First-principles data

1. isolated slab of 6 cation layers cleaved from bulk brookite TiO2 parallel to (100), indexed on a 9.2 × 5.4 × 5.1 Å cell, with 1 HF taken up on each face per 28 Å² cell: one-shot HSE06 on r2SCAN+rVV10 orbitals and geometries (remark: not checked against measurements; sensitive to the arrangement of H; one-shot gaps come out too wide in this compound; the k-mesh can miss a band edge) E_ea relative to the bulk conduction-band edge (mean of both sides) 4.64 eV
2. thermal ALD of IrAl on Al/Ir-terminated IrAl(110) from IrF6, then Al(CH3)2Cl, then H2, doses: 10 Pa for 2 s then 100 Pa for 10 s then 100 Pa for 10 s, with 5 s purges: a mean-field microkinetic model on r2SCAN+rVV10//rev-vdW-DF2 (worse than guessing on published processes) (remark: this model missed its lab check; saturation is unsure, as dense layers rebuild the surface; self-limited growth, off the film's composition; the amount may depend on the film's assumed reach; the cycles swing, perhaps falsely, and their mean is taken) net growth per cycle (GPC) of Al at 400 °C 1.6 atoms/nm², net growth per cycle (GPC) of Ir at 400 °C 3.0 atoms/nm²